## SiH3CH3* → CH3* + SiH3* on Co/Si-terminated CoSi2(110)
rev-vdW-DF2 results
remark: this method missed its lab check; it probably has a faster way to split; only an estimate, as no saddle converged
E_TS − E_IS, with the adsorbed reactant as initial state: 0.63 eV
transition-state level on the energy profile, with the gas-phase reactant as zero: 0.33 eV

## amorphous Ga-Zn oxide (Ga:Zn = 2:1), Ga atom (bonded to 4 O at 1.80 to 1.88 Å), defect-free, quenched sample 7
r2SCAN with semicore states results
remark: such values missed their lab check; a learned potential made the glass
C_Q(⁷¹Ga): -10.5 MHz

## amorphous InGaZnO4, reaction Ga-O + H2O → Ga-OH + H-O of one molecule with one Ga-O bond, at one 1.84 Å bond picked as typical, with the attacked Ga bonded to 4 O, and the leaving O to 2 Ga and 1 Zn at angles of 115° and 122° to the bond
PBE0-D3(BJ) on r2SCAN+rVV10 geometries results
remark: not checked against measurements; a learned potential made the glass; other bonds change too; the search is unsure in glasses with a metal
energy of the unreacted molecule adjacent to the bond vs. the isolated molecule and guest-free glass: 0.49 eV

## oxidative addition reaction Ru(CH2CHCHCH2)(CO)2 + CH4 → RuH(CH2CHCHCH2)(CH3)(CO)2 in the gas phase
transition-state theory with Eckart tunneling on PW6B95-D3(BJ)//ωB97X-D3(BJ) results
remark: the same calculation in ωB97M-V missed its lab check on rates; may be far slower at low pressure
log10 k at 100 °C (high-pressure limit, k in cm³ molecule⁻¹ s⁻¹): -23.8
log10 k at 200 °C (high-pressure limit, k in cm³ molecule⁻¹ s⁻¹): -21.6
log10 k at 300 °C (high-pressure limit, k in cm³ molecule⁻¹ s⁻¹): -20.1
log10 k at 400 °C (high-pressure limit, k in cm³ molecule⁻¹ s⁻¹): -19.0

## Si2H6 adsorbate on Si-terminated Mo3Si(110) bearing 5.9 I atoms nm⁻², A = 1.35 nm²
RPBE//rev-vdW-DF2 results
remark: the same calculation in rev-vdW-DF2 missed its lab check on clean surfaces; it may split as it lands; an adsorbate has partly split; it binds differently on the clean surface
change in adsorption energy relative to the clean surface (positive = weaker binding): 0.97 eV

## H2O2* → 2 OH* on Cl-precovered Ir(111) (7.8 Cl/nm²), A = 1.03 nm²
harmonic transition-state theory on rev-vdW-DF2 results
remark: this method missed its lab check on clean surfaces' barriers; the layer rearranges into a higher form than its reference, and a lower one may exist; the saddle has no imaginary mode on a rigid slab; the search may have missed a lower arrangement of the layer; the saddle is mainly another motion than the bond's breaking
log10 of the forward rate coefficient in s⁻¹ at 200 °C: 10.8
log10 of the forward rate coefficient in s⁻¹ at 300 °C: 11.1
log10 of the forward rate coefficient in s⁻¹ at 400 °C: 11.4
log10 of the reverse reaction rate per site in s⁻¹ at unit coverages and 300 °C: -5.5

## zinc-blende GaAs (#216), Cu–Li complex (Cu_{Ga}–Li_{i}), charge -1, atom: Li with 1 Cu at 2.38 Å, 3 Ga at 2.64 Å and 6 As at 2.69 to 2.91 Å, part of the defect
r2SCAN ΔSCF results
remark: such values missed their lab check, which had only other elements; one k-point can split like atoms by about 0.3 eV
Li 1s core-level binding energy shift relative to substitutional Li on the Ga site in charge state -2: 2.41 eV
initial-state component of the Li 1s XPS chemical shift, referenced to lithium substituting for gallium in the -2 charge state: 2.23 eV
final-state contribution to the Li 1s core-level shift relative to Li on the Ga site in charge state -2: 0.18 eV

## rutile (TiO2), Ir-on-Ti substitution (Ir_{Ti}), charge +3, spin 1, about D2h symmetry, nucleus: Ti with 6 O at 1.84 to 2.10 Å, 3.08 Å from the atom with the most spin, mean of 2 alike
HSE06 results
remark: hardly checked against measurements for such a metal; the ground state is unsure
⁴⁷Ti isotropic hyperfine coupling constant: -4.83 MHz
A_dip(⁴⁷Ti) (A∥ = A_iso + 2A_dip): -1.05 MHz

## 2H-AlN, Ge–Ge complex (Ge_{Al}–Ge_{Al}), ground-state configuration in each charge state
DD-r2SCAN results
remark: the pair may not be bound; not checked against measurements
E(0/+2) - E_VBM: 4.75 eV
rate of change with pressure of E_T − E_V for the (+2/0) level: 23 meV/GPa
pressure coefficient of E_C − ε(+2/0): 21 meV/GPa

## HCOOH* dissociation to CHOH* and O* on the Rh(111) surface at a Cp precoverage of 1.9 nm⁻², A = 1.57 nm²
harmonic transition-state theory on optB88-vdW//rev-vdW-DF2 results
remark: the same calculation in rev-vdW-DF2 missed its lab check on clean surfaces' barriers
log10 of the reverse reaction rate per site in s⁻¹ at unit coverages and 300 °C: 6.3

## bare Si(100) in the p(2×2) buckled-dimer reconstruction, intact adsorbed SiH2(NHtBu)2, surface concentration Γ = 0.42 nm⁻²
r2SCAN on r2SCAN+rVV10 geometries results
remark: at best metastable, as a reacted form is lower
vacuum-level shift upon adsorption (vs. the adsorbate-free surface): -0.80 eV

## aqueous [Ta(C4H3O5)(OH)3]⁻, distorted octahedral, singlet, ligand bound by 1 alcohol O and 2 carboxyl O; ligand, in any protonation state: L-malate
ωB97M-V/SMD//B3LYP-D4 with no outer waters results
HOMO level: -9.866 eV
E_LUMO (possibly a diffuse state): 0.811 eV
implicit-solvent free energy of solvation: -268.8 kJ mol⁻¹
total dipole moment (COM origin): 7.75 D